DFT results

[r2SCAN with spin–orbit coupling] monoclinic IrNi4Co3 [C2/m]: magnetic anisotropy constant K = 1.76 MJ/m³, magnetic anisotropy ΔE = 0.14 meV per magnetic atom, μ₀H_a = 3.7 T, dimensionless magnetic hardness (κ) = 1.26, BH_max limit = 278 kJ/m³
[r²SCAN] orthorhombic OsYB2 [Pnma]: osmium electric field gradient (V_zz) = 16.6 ×10²¹ V/m², EFG asymmetry (Os) = 0.76, Os quadrupolar coupling constant C_Q (absolute value) = 344 MHz, highest NQR transition frequency for Os = 188 MHz